Simulation summary

Crystal	Space group	Method	Result
rhombohedral NaTiGe(PO₄)₃	R3̄, No. 148	DFT-r2SCAN	effective hole mass parallel to the ab plane 18 mₑ; hole effective mass along [001] 20 mₑ
rhombohedral cesium potassium cadmium antimonide (Cs₂K₂CdSb₂)	R3̄m, No. 166	r2SCAN+rVV10	effective hole mass parallel to the ab plane 1.9 mₑ; hole effective mass along [001] 1.2 mₑ
tetragonal cesium mercury palladium chloride (Cs₂HgPdCl₆)	I4/mmm, No. 139	r2SCAN+rVV10	effective hole mass parallel to the ab plane 1.9 mₑ; hole effective mass along [001] 0.57 mₑ
rhombohedral lithium promethium holmium selenide (Li₄PmHo₃Se₈)	R3̄m, No. 166	DFT-r2SCAN	effective hole mass parallel to the ab plane 1.9 mₑ; hole effective mass along [001] 0.35 mₑ
orthorhombic ZnSeO₄ (zinc selenate)	Cmcm, No. 63	DFT-r2SCAN	hole effective mass along [001] 1.9 mₑ; mh* (∥ b) 2.0 mₑ; mh* along a 2.6 mₑ
monoclinic POF	P2₁, No. 4	r2SCAN+rVV10	mh* (∥ b) 0.52 mₑ; hole effective mass mh* at 3° from [001] 1.3 mₑ; hole effective mass mh* at 3° from the (100) normal 30 mₑ
orthorhombic Na₃PuO₄(OH)₂	Fdd2, No. 43	DFT-r2SCAN	mh* (∥ b) 13 mₑ; mh* along a 26 mₑ
CrSnF4	I41md	r2SCAN+U	hole effective mass along [001] 4.6 mₑ